DFT results

Compound  Symmetry  System  Theory  Result
MnGa2S4 (manganese gallium sulfide)  -  sheet, under an in-plane biaxial strain of +2.25%  PBE+rVV10L  net magnetic moment μ 0.64 μB per atom
GeSiN2O  Cm  -  GLLB-SC  computed band gap 5.59 eV